Computed values

Na$_{2}$CaNpBr$_{8}$ in No. 10 by r²SCAN+rVV10 => neptunium site moment 2.96 μB
LiGdUF$_{8}$ in No. 82 by r²SCAN+U => gadolinium site moment 6.85 μB, uranium site moment -1.69 μB
Co$_{2}$Ni$_{5}$Cu$_{2}$ in No. 12 by DFT (r2SCAN) => cobalt site moment 2.02 μB
InGaCrF6 in C2 by r²SCAN+U => chromium site moment 3.14 μB
NaTlUS3 in P21/m by r²SCAN+rVV10 => uranium site moment 1.88 μB
KCoMoCl$_{6}$ in No. 5 by r²SCAN+U+rVV10 => cobalt site moment 2.67 μB, molybdenum site moment -2.15 μB
Am$_{6}$ReO$_{12}$ in No. 148 by DFT (r2SCAN) => americium site moment 5.25 μB, rhenium site moment 0.86 μB
Mg$_{2}$MnPd$_{6}$ in No. 136 by DFT (r2SCAN) => manganese site moment 4.05 μB
Co$_{2}$CrV$_{3}$(PO$_{4}$)$_{6}$ in No. 1 by r²SCAN+U => chromium site moment 2.38 μB
TiRhIrCu in No. 47 by DFT (r2SCAN) => titanium site moment -0.05 μB, rhodium site moment 0.15 μB, iridium site moment 0.15 μB, copper site moment 0.07 μB
Zr3TaCo8 in R3m by DFT (r2SCAN) => tantalum site moment -0.11 μB
Ni$_{2}$CoNpO$_{8}$ in No. 65 by r²SCAN+U => nickel site moment 1.51 μB, cobalt site moment 0.49 μB, neptunium site moment 0.21 μB
EuRu$_{2}$As$_{2}$ in No. 139 by DFT (r2SCAN) => europium site moment 6.82 μB, ruthenium site moment -0.03 μB
K2PbUBr8 in P2/m by r²SCAN+U => uranium site moment 1.94 μB
NiPt2O6 in P-31m by r²SCAN+U => nickel site moment 1.74 μB, platinum site moment 0.25 μB, oxygen site moment 0.25 μB
Na3V(BO3)(PO4) in P21/m by r²SCAN+U => vanadium site moment 1.52 μB
Mn7V(PO4)12 in P1 by r²SCAN+U => vanadium site moment 0.05 μB
CaPd2F11 in I4/mcm by DFT (r2SCAN) => palladium site moment 0.17 μB
CaAmO(BO3) in Pnma by DFT (r2SCAN) => americium site moment 5.35 μB
PbInPuBr$_{6}$ in No. 163 by r²SCAN+rVV10 => plutonium site moment 4.81 μB
Tl$_{2}$CeScSe$_{4}$ in No. 10 by r²SCAN+rVV10 => cerium site moment 1.00 μB
K3PdPu2O9 in P-3m1 by DFT (r2SCAN) => palladium site moment 0.37 μB, plutonium site moment 2.28 μB
Sc$_{5}$ZrCo$_{6}$ in No. 65 by DFT (r2SCAN) => zirconium site moment -0.37 μB
BaSr$_{3}$Pd in No. 221 by DFT (r2SCAN) => barium site moment 0.09 μB
TiPd$_{3}$Zn$_{2}$ in No. 123 by DFT (r2SCAN) => titanium site moment 0.62 μB
Mg$_{2}$NiPd in No. 225 by DFT (r2SCAN) => nickel site moment 0.25 μB, palladium site moment 0.05 μB
Fe$_{2}$Ni$_{5}$Si in No. 55 by DFT (r2SCAN) => iron site moment 3.10 μB
Li4ZnF7 in Cm by DFT (r2SCAN) => zinc site moment 0.23 μB
TlAg$_{2}$MnS$_{4}$ in No. 121 by DFT (r2SCAN) => thallium site moment -0.05 μB, silver site moment -0.06 μB, manganese site moment 2.48 μB, sulfur site moment -0.11 μB
CaLaGe in P-62m by DFT (r2SCAN) => calcium site moment 0.12 μB, lanthanum site moment 0.28 μB
Ag$_{4}$CuF$_{6}$ in No. 128 by DFT (r2SCAN) => copper site moment 0.74 μB
SrIn$_{2}$CrF$_{8}$ in No. 2 by r²SCAN+U => chromium site moment 3.02 μB